Computed values

1. ditungsten nitride [#141], Ti atom occupying a W lattice site (Ti_{W}): RPBE on r2SCAN geometries (remark: not checked against measurements; the host's order may not be its lowest) solution energy (against bulk Ti and bulk W) -2.55 eV